r²SCAN gives a Sb dopant on a Se site (site 3 of 5) in a sheet of Sn3SSe5 (1 in every 15 substituted) (remark: doubtful) a net spin magnetic moment per cell of 1 μB.
PBEsol gives a neutral Cu vacancy in CuAlTi2O6 (space group R3) (40-atom cell) a net spin magnetic moment per cell of 1 μB and a largest single-site spin moment (m_max) of 0.262 μB.
r²SCAN predicts that a neutral Si vacancy (site 2 of 2) in HfZrSi2O8 (space group #119) (supercell of 48 atoms) has a net spin magnetic moment per cell of 4 μB and a largest single-site spin moment (m_max) of 0.823 μB.
MS2 gives a Te dopant on an I site in a sheet of NbS2I2 (25% Te substitution) a net spin magnetic moment per cell of 1 μB and a largest single-site spin moment (m_max) of 0.295 μB.